First-principles data

According to one-shot HSE06 on r2SCAN+rVV10 orbitals and geometries, a vacuum-separated HfO2 (001) slab containing 6 cation layers and constructed from the monoclinic structure (space group P21/c) (2×1 cell, bare, doped with 1 Al for Hf and 1 interstitial H per 53 Å² cell, dopants in the second cation layer) (remark: not checked against measurements) has a dopant solution energy (sources: corundum and H2O, sink: monoclinic HfO2) of 0.709 eV per Al.